DFT results

diamond cubic elemental silicon in Fd-3m, #227, interstitial Y (Y_i), net spin 0 μB at charge +3 and 1 μB at charge +2 / DD-r2SCAN (remark: such values missed their lab check) / vertical emission energy if radiative (electron capture at charge +3): 0.87 eV / vertical photoionization energy (electron release from charge +2): 1.01 eV / vertical emission energy if radiative (hole capture at charge +2): 0.14 eV / vertical photoionization energy (hole release from charge +3): 0.27 eV